According to r2SCAN meta-GGA, CoLa<sub>3</sub>Sb<sub>4</sub>Te<sub>2</sub> in P2<sub>1</sub>/m has an E<sub>f</sub> of -1.18 eV per atom.

According to r²SCAN+rVV10, Ra2CdAs2 in Cmc21 has an E<sub>f</sub> of -1.03 eV per atom.

In experiments on FeO(OH) (goethite (α), Pnma), the formation enthalpy is -559.3 kJ/mol, or -1.449 eV/atom (298 K). At the r2SCAN meta-GGA level, FeO(OH) in Pca21 shows an E<sub>f</sub> of -1.44 eV per atom.

Experimentally, Na2Se (cubic, Fm-3m) has a formation enthalpy of -343 kJ/mol (298 K). At the r²SCAN+rVV10 level, Na<sub>2</sub>Se in Cmce shows an E<sub>f</sub> of -1.18 eV per atom.

At the r2SCAN meta-GGA level, CsAcMgPoTe2 in Cmcm shows an E<sub>f</sub> of -1.46 eV per atom.

According to DFT (PBE), IrYSi in Pnma has an E<sub>f</sub> of -1.06 eV per atom.

According to r2SCAN meta-GGA, Ac<sub>3</sub>Pm<sub>2</sub>AsS<sub>3</sub> in P3m1 has an E<sub>f</sub> of -1.92 eV per atom.

At the DFT (PBE) level, Co<sub>2</sub>O<sub>5</sub>P in I4<sub>1</sub>/amd shows an E<sub>f</sub> of -1.42 eV per atom.

At the r2SCAN meta-GGA level, ordered InI<sub>0.5</sub>Cl<sub>0.5</sub> in Amm2 shows an E<sub>f</sub> of -0.72 eV per atom.

At the r2SCAN meta-GGA level, CdTl<sub>2</sub>F<sub>4</sub> in C2/m shows an E<sub>f</sub> of -2.12 eV per atom.

At the r2SCAN meta-GGA level, Mn2OCl4 in P-1 shows an E<sub>f</sub> of -1.46 eV per atom.

At the r2SCAN meta-GGA level, Be<sub>2</sub>Ir<sub>2</sub>Si in I4/mmm shows an E<sub>f</sub> of -0.55 eV per atom.